A substitutional Zn impurity at the Cd site (site 1 of 2) in orthorhombic MgCd₃Te₄ (Amm2) (sublattice concentration 1/12) was studied in r2SCAN, where its cell length a equals 4.605 Å, its b-axis length equals 9.204 Å, its c equals 12.99 Å, its doped-site bond distance d_avg, averaged over the 4 nearest neighbours equals 2.673 Å and its ΔV/V (per-atom volumes) equals -1.298 %.

Within BLYP, the orthorhombic MgCd₂SSe₂ (100) surface (Immm) (7.8 Å thick film) is found to have an E_vac − E_VBM of 4.8 eV.

tetragonal Ta₂Pd (P4/nmm) was studied in r2SCAN, where its atomic volume equals 17 Å3/atom.

Within PBEsol, a substitutional As impurity at the N site (next to 4 Al) in tetragonal Ga₂Al₃N₄P (I4̄m2) (sublattice concentration 1/20) is found to have a density of states within about 0.4 eV of the Fermi energy of 0.039 states/eV per atom.

Within r2SCAN, a neutral native Li interstitial in tetragonal Li₂MgCdBi₂ (P4̄m2) (24-atom supercell, elemental reference states) (remark: doubtful) is found to have an E_form of 0.2 eV.

Within r2SCAN+rVV10, CaGe3S4 (Pm) is found to have an enthalpy of formation of -0.8 eV/atom.

Within LDA, the (110) surface of Zr2InAl (P4/mmm) (8.6 Å film) is found to have a density of states within about 0.2 eV of the Fermi energy of 0.885 states/eV per atom.

Within HSE06, rhombohedral Al₂Mo₄W (R3m) is found to have an enthalpy of formation of -0.1 eV/atom.